Computed values

With r²SCAN+U, we obtain for Ba2SrFeO6 (barium strontium iron oxide) [No. 225] a volume of 14.9 Å³/atom.
With r2SCAN, we obtain for Zr5Fe4Au intermetallic [No. 123] a states at the Fermi level of 0.75 per eV per atom.
With r²SCAN+rVV10, we obtain for Ca(O2)2 [P2/m] an electron density of states mass of 24 m_e, an effective density of conduction states at 300 K of 3e+21 per cm³, a distance to the next conduction band of its spin of 0.01 eV, a hole mass of 1.9 m_e, a hole density of states mass of 5.0 m_e and an effective density of valence states at 300 K of 2.8e+20 per cm³.
With r2SCAN, we obtain for MnPd5Cu2 intermetallic [No. 139] a volume of 14.1 Å³/atom.